Simulation summary

crystal, system, method, remark, result
surface reaction Zn(C2H5)2F_ads → Zn(C2H5)F_ads + C2H5_ads over Mo(110), -, harmonic transition-state theory on optB88-vdW//rev-vdW-DF2, "the same calculation in rev-vdW-DF2 missed its lab check on barriers; only an estimate, as no saddle converged", "log10 of the backward rate constant in s⁻¹ (300 °C, per site at unit coverages) 7.7"
the reaction Ru(CH3)Cl3* + H* → RuCl3* + CH4* on Al-terminated RuAl(100), -, harmonic transition-state theory on optB88-vdW//rev-vdW-DF2, the same calculation in rev-vdW-DF2 missed its lab check on barriers; a bond is so stretched that an adsorbate may be little more than its pieces, "log10 of the backward rate constant in s⁻¹ (300 °C, per site at unit coverages) 5.2"
elementary step HI(ads) + O(ads) → OH(ads) + I(ads) on Rh(111), -, harmonic transition-state theory on r2SCAN+rVV10//rev-vdW-DF2, the same calculation in rev-vdW-DF2 missed its lab check on barriers; the slab's lower magnetic state isn't used, "log10 of the backward rate constant in s⁻¹ (300 °C, per site at unit coverages) -2.6"
elementary step SiH3OC(CH3)(CHC(CH3)(O))(ads) → acac(ads) + SiH3(ads) on the Ru(0001) surface, acac: acetylacetonate, harmonic transition-state theory on r2SCAN+rVV10//rev-vdW-DF2, "the same calculation in rev-vdW-DF2 missed its lab check on barriers; it probably has a faster way to split; only an estimate, as no saddle converged; a reactant or product has no intact minimum", "log10 of the backward rate constant in s⁻¹ (300 °C, per site at unit coverages) 4.1"
the reaction AlH2F* → AlHF* + H* on Al-terminated γ-TiAl(110), -, harmonic transition-state theory on r2SCAN+rVV10//rev-vdW-DF2, the same calculation in rev-vdW-DF2 missed its lab check on barriers; the slab's lower magnetic state isn't used, "log10 of the backward rate constant in s⁻¹ (300 °C, per site at unit coverages) 8.6; log10 of the reaction probability per collision from the gas (300 °C) 0.0"
reaction Co(iPr-dad)2* → Co(CH3CH(CH3)NCHCNCH(CH3)CH3)(iPr-dad)* + H* on Co/Si-terminated CoSi(100), "iPr-dad: 1,4-diisopropyl-1,4-diazabutadiene", harmonic transition-state theory on optB88-vdW//rev-vdW-DF2, the same calculation in rev-vdW-DF2 missed its lab check on barriers, "log10 of the backward rate constant in s⁻¹ (300 °C, per site at unit coverages) -9.2; log10 of the reaction probability per collision from the gas (300 °C) 0.0"
reaction Cu(P(CH3)3)(acac)* → Cu(acac)* + P(CH3)3* on Al-terminated θ-CuAl2(001), acac: acetylacetonate, harmonic transition-state theory on rev-vdW-DF2, "this method missed its lab check on barriers; the surface itself rearranges; the barrier may be far too high, as the path may not begin at the reactant's lowest pose", "log10 of the backward rate constant in s⁻¹ (300 °C, per site at unit coverages) 7.5"
chlorine loss from adsorbed SiCl2I2 (SiCl2I2* → SiClI2* + Cl*) on the Si/Ti-terminated C54-TiSi2(131) slab with bulk axes a < b < c, -, harmonic transition-state theory on r2SCAN+rVV10//rev-vdW-DF2, the same calculation in rev-vdW-DF2 missed its lab check on barriers; it probably has a faster way to split, "log10 of the backward rate constant in s⁻¹ (300 °C, per site at unit coverages) -0.2; log10 of the reaction probability per collision from the gas (300 °C) 0.0"
reaction Ni(iPr-dad)2* → Ni(iPr-dad)* + iPr-dad* on Ni-terminated δ-Ni2Si(100) (axes b < a < c), "iPr-dad: 1,4-diisopropyl-1,4-diazabutadiene", harmonic transition-state theory on RPBE//rev-vdW-DF2, -, "log10 of the backward rate constant in s⁻¹ (300 °C, per site at unit coverages) -12.3; log10 of the reaction probability per collision from the gas (300 °C) -21.5"
splitting of surface-bound BN into adsorbed boron and nitrogen atoms on Ni/Si-terminated NiSi(111), -, harmonic transition-state theory on optB88-vdW//rev-vdW-DF2, "the same calculation in rev-vdW-DF2 missed its lab check on barriers; a lower minimum than the products' lies just after the saddle; the barrier may be far too high, as the path may not begin at the reactant's lowest pose", "log10 of the backward rate constant in s⁻¹ (300 °C, per site at unit coverages) 2.8"
reaction Al(CH3)3* → Al(CH3)2* + CH3* on Al/Ni-terminated NiAl(110) precovered with 7.5 Cl per nm², 0.94 nm² cell, harmonic transition-state theory on optB88-vdW//rev-vdW-DF2, "the same calculation in rev-vdW-DF2 missed its lab check on clean surfaces' barriers; the layer rearranges into a higher form than its reference, and a lower one may exist", "log10 of the backward rate constant in s⁻¹ (300 °C, per site at unit coverages) 1.5"
surface reaction SiI(CH3)3_ads → SiI(CH3)2_ads + CH3_ads over Cu(111), -, harmonic transition-state theory on r2SCAN+rVV10//rev-vdW-DF2, "the same calculation in rev-vdW-DF2 missed its lab check on barriers; an adsorbate has partly split; only an estimate, as no saddle converged", "log10 of the backward rate constant in s⁻¹ (300 °C, per site at unit coverages) 2.2"
decomposition of surface-bound SiH2 to surface-bound SiH and hydrogen adatom on Ni(111), -, harmonic transition-state theory on rev-vdW-DF2, this method missed its lab check on barriers, "log10 of the backward rate constant in s⁻¹ (300 °C, per site at unit coverages) 10.3"
surface step WO2Cl2* + Al* → WO2Cl* + AlCl* on the (110) face of tungsten, -, harmonic transition-state theory on RPBE//rev-vdW-DF2, "the barrier may be too low, as DFT didn't follow the whole path", "log10 of the backward rate constant in s⁻¹ (300 °C, per site at unit coverages) 1.9"
reaction SiH2I2* → SiHI2* + H* on Si-terminated ZrSi2(021) (axes c < a < b), -, harmonic transition-state theory on RPBE//rev-vdW-DF2, "no saddle, as the path falls straight to the products; further bonds break past the saddle", "log10 of the backward rate constant in s⁻¹ (300 °C, per site at unit coverages) 1.4; log10 of the reaction probability per collision from the gas (300 °C) -8.3"
"CH3CH2C* dissociation into CH3CHC* + H* on ScSi(010) (Sc/Si termination, c < a < b setting)", -, harmonic transition-state theory on r2SCAN+rVV10//rev-vdW-DF2, the same calculation in rev-vdW-DF2 missed its lab check on barriers, "log10 of the backward rate constant in s⁻¹ (300 °C, per site at unit coverages) 5.4"
reaction Mo(N(CH3)2)3(NH3)* → Mo(N(CH3)2)3* + NH3* on Mo/N-terminated β-Mo2N(001), -, harmonic transition-state theory on rev-vdW-DF2, this method missed its lab check on barriers; the program warned about an electronic state, "log10 of the backward rate constant in s⁻¹ (300 °C, per site at unit coverages) -3.9"
the reaction TiF* → Ti* + F* on Si/Ti-terminated Ti5Si3(0001), -, harmonic transition-state theory on RPBE//rev-vdW-DF2, its magnetic state may differ from rev-vdW-DF2's; the program warned about an electronic state, "log10 of the backward rate constant in s⁻¹ (300 °C, per site at unit coverages) 5.7"
SiHI2(ads) → SiI2(ads) + H(ads) on Si-terminated tetragonal MoSi2(112), -, harmonic transition-state theory on r2SCAN+rVV10//rev-vdW-DF2, the same calculation in rev-vdW-DF2 missed its lab check on barriers; a pose with a barely broken bond is lower, "log10 of the backward rate constant in s⁻¹ (300 °C, per site at unit coverages) 4.0"
elementary step SiI3OC(CH3)(CHC(CH3)(O))* → SiI2OC(CH3)(CHC(CH3)(O))* + I* over the Si-terminated NiSi2(111) slab, -, harmonic transition-state theory on r2SCAN+rVV10//rev-vdW-DF2, the same calculation in rev-vdW-DF2 missed its lab check on barriers, "log10 of the backward rate constant in s⁻¹ (300 °C, per site at unit coverages) -3.8; log10 of the reaction probability per collision from the gas (300 °C) 0.0"
"reaction SiF2I2(a) → SiF2I(a) + I(a) on PtSi(011), Si termination, b < a < c axis convention", -, harmonic transition-state theory on RPBE//rev-vdW-DF2, "the barrier may be too low, as DFT didn't follow the whole path", "log10 of the backward rate constant in s⁻¹ (300 °C, per site at unit coverages) -2.7; log10 of the reaction probability per collision from the gas (300 °C) -9.1"
elementary step Al(CH3)3* → Al(CH3)2* + CH3* over the Al/Sc termination of Al3Sc(111) after deposition of 16.4 Al atoms per nm², 1.16 nm² cell, harmonic transition-state theory on optB88-vdW//rev-vdW-DF2, "the same calculation in rev-vdW-DF2 missed its lab check on clean surfaces' barriers; the surface itself rearranges; the layer rearranges into a lower form than its reference; an adsorbed state may be short-lived; only an estimate, as no saddle converged", "log10 of the backward rate constant in s⁻¹ (300 °C, per site at unit coverages) 9.1"
dissociation of adsorbed Ti(CH3)Br3 into adsorbed TiBr3 and CH3 on the Al-terminated Al3Ti(110) surface, -, harmonic transition-state theory on optB88-vdW//rev-vdW-DF2, "the same calculation in rev-vdW-DF2 missed its lab check on barriers; the program warned about an electronic state; a stray imaginary mode, so a lower structure may lie near; no saddle was found on the path", "log10 of the backward rate constant in s⁻¹ (300 °C, per site at unit coverages) 10.4"
CHOH(ads) → HCO(ads) + H(ads) on Si-terminated tetragonal WSi2(112), -, harmonic transition-state theory on rev-vdW-DF2, this method missed its lab check on barriers, "log10 of the backward rate constant in s⁻¹ (300 °C, per site at unit coverages) 1.6"